Formula, Space group, Functional, Remark, Result, experimental value
RaHgTeS, Cmc21, an optimally tuned hybrid (PBE-based), -, tuned amount of Fock exchange in the short range 29.7 %; quadratic spread of the Wannier function used to tune the functional 3.47 Å², -
Na2LiAuTe2, Pmc21, r2SCAN+rVV10, -, total magnetic moment per atom 0.00 μB per atom, -
Cs2PoSeS, Cc, r²SCAN, without LO-TO splitting, highest optical phonon frequency at Γ 294 cm⁻¹, -
Ba2BiLuO6, "R-3, #148", HSE, -, average volume per atom 15.4 Å³ per atom, -
beta-Na2S2, P63/mmc, r²SCAN, -, crystallographic density Dx 2.08 g/cc; ΔE vs. competing phases -15 meV atom⁻¹; cohesive energy 3.02 eV per atom, "density 2.05 g/cm³ (β, Li2O2 type)"
CrF6Li, "R-3, #148", r2SCAN+U, -, average volume per atom 11.6 Å³ per atom, -
B6Cr2Pu, "Immm, #71", r²SCAN, -, crystallographic density Dx 8.41 g/cc; ΔE vs. competing phases -42 meV atom⁻¹; cohesive energy 5.83 eV per atom; total density of states (TDOS) at EF 0.33 per eV per atom, -
WO3, P4/nmm, r2SCAN+rVV10, -, crystallographic density Dx 6.96 g/cc; ΔE vs. competing phases 18 meV atom⁻¹; cohesive energy 6.55 eV per atom, "WO3 (P21/c): density 7.16 g/cm³ (specific gravity), cohesive energy 2439.8 kJ/mol (atomisation enthalpy at 298 K)"